Computed values

Calculations on Pna21 MgSiN2(100) on Fm-3m CaS(100) with r2SCAN+rVV10 with HSE06 band edges yield a valence band offset Ev(MgSiN2) − Ev(CaS) of -1.00 eV and a conduction band offset Ec(MgSiN2) − Ec(CaS) of 1.19 eV.
With r2SCAN+rVV10 with HSE06 band edges, we obtain for C2/m Ga4GeO8(20-1) on Fdd2 Ba3P4(010) a valence band offset Ev(Ga4GeO8) − Ev(Ba3P4) of -3.80 eV and a conduction band offset Ec(Ga4GeO8) − Ec(Ba3P4) of -0.618 eV.
Calculations on Pnma CaSnO3(001) on Fd-3m MgAl2O4(110) with r2SCAN+rVV10 with HSE06 band edges yield a valence band offset Ev(CaSnO3) − Ev(MgAl2O4) of 0.258 eV and a conduction band offset Ec(CaSnO3) − Ec(MgAl2O4) of -2.80 eV.
Calculations on I-4 ZnIn2Se4(001) on Pbam PbZrO3(001), fit 2 with r2SCAN+rVV10 with HSE06 band edges yield a valence band offset Ev(ZnIn2Se4) − Ev(PbZrO3) of 1.07 eV and a conduction band offset Ec(ZnIn2Se4) − Ec(PbZrO3) of -0.646 eV.
With r2SCAN+rVV10 with HSE06 band edges, we obtain for a LaP(100) (Fm-3m)/InP(100) (F-43m) stack a valence band offset Ev(LaP) − Ev(InP) of 0.243 eV and a conduction band offset Ec(LaP) − Ec(InP) of -1.06 eV.
Calculations on P-3m1 Pr2O3(0001) on P-3m1 Pr2O2Se(0001) with r2SCAN+rVV10 with HSE06 band edges (remark: 4f levels left out) yield a valence band offset Ev(Pr2O3) − Ev(Pr2O2Se) of -1.62 eV and a conduction band offset Ec(Pr2O3) − Ec(Pr2O2Se) of 0.574 eV.
Calculations on a MgCN2(11-20) (R-3m)/CaPtF6(10-11) (R-3) stack with r2SCAN+rVV10 with HSE06 band edges yield a valence band offset Ev(MgCN2) − Ev(CaPtF6) of 2.51 eV and a conduction band offset Ec(MgCN2) − Ec(CaPtF6) of 2.89 eV.
Calculations on an AgCuS(100) (Cmcm)/Se(10-10) (P3121) stack with r2SCAN+rVV10 with HSE06 band edges yield a valence band offset Ev(AgCuS) − Ev(Se) of 0.617 eV and a conduction band offset Ec(AgCuS) − Ec(Se) of 0.171 eV.
With r2SCAN+rVV10 with HSE06 band edges, we obtain for an YVO4(100) (I41/amd)/NbO2(100) (I41/a) stack a valence band offset Ev(YVO4) − Ev(NbO2) of -3.08 eV and a conduction band offset Ec(YVO4) − Ec(NbO2) of -0.143 eV.
With r2SCAN+rVV10 with HSE06 band edges, we obtain for Fm-3m Be2C(111) on Pn-3m Cu2O(111) a valence band offset Ev(Be2C) − Ev(Cu2O) of 0.923 eV and a conduction band offset Ec(Be2C) − Ec(Cu2O) of 0.880 eV.
With r2SCAN+rVV10 with HSE06 band edges, we obtain for a Bi2Te2S(0001) (R-3m)/RbO(011) (Immm) stack a valence band offset Ev(Bi2Te2S) − Ev(RbO) of 0.0404 eV and a conduction band offset Ec(Bi2Te2S) − Ec(RbO) of -3.22 eV.
With r2SCAN+rVV10 with HSE06 band edges, we obtain for an InGaZnO4(11-20) (R3m)/MgF2(110) (P42/mnm) stack a valence band offset Ev(InGaZnO4) − Ev(MgF2) of 3.28 eV and a conduction band offset Ec(InGaZnO4) − Ec(MgF2) of -3.36 eV.